DFT results

amorphous InGaZnO4 (cooled at 3 K/ps), metal with a share of the trapped electrons at an O vacancy holding one H (charge -1; with two electrons trapped on metals) / LAK on r2SCAN geometries (remark: such values missed their lab check; a learned potential made the glass; most sites may ionize in a larger cell; some sites include a lasting rearrangement of the glass; most sites are probably less stable than at charge +1) / size of the quadrupole coupling C_Q of ⁷¹Ga (mean over 14 sites where that is Ga) 24.0 MHz / size of the quadrupole coupling C_Q of ⁷¹Ga (lowest of 14 sites where that is Ga) 9.8 MHz / size of the quadrupole coupling C_Q of ⁷¹Ga (highest of 14 sites where that is Ga) 51.9 MHz / scatter (1σ) of the size of the quadrupole coupling C_Q of ⁷¹Ga (over 14 sites where that is Ga) 10.7 MHz